{"compound": "ZrRu contact on ZnO(10-10)", "method": "DFT (r2SCAN)", "interfacial energy per unit area (γ_int) [J m⁻²]": -1.90}